1. NaTaSeS (P6_3mc, no. 186): r²SCAN Bader partial charge averaged over Na sites 0.84 e, Bader partial charge averaged over Ta sites 1.53 e, Bader partial charge averaged over Se sites -1.11 e, Bader partial charge averaged over S sites -1.26 e
2. HfSi2 (Fddd, no. 70): r²SCAN Bader partial charge averaged over Hf sites 1.39 e, Bader partial charge averaged over Si sites -0.69 e